Crystal	Space group	Case	Method	Remark	Workfunction [eV]	observed
hafnium disilicide	Fddd, orthorhombic	(100) slab, slab thickness = 3.8 Å	DFT (PBE)	-	3.7	HfSi2 (Cmcm): work function = 4.51 eV (298 K)
ReFe<sub>3</sub>	P6<sub>3</sub>/mmc, hexagonal	(0001) slab, slab thickness = 10.0 Å	DFT (PBEsol)	doubtful	5.3	-
NbV	-	(100) film, about 8 Å thick, with Cr for the outermost V	DFT-LDA	-	3.9	-
FeB-type titanium monoboride	-	(001) slab, slab thickness = 4.5 Å	r2SCAN meta-GGA	-	3.9	-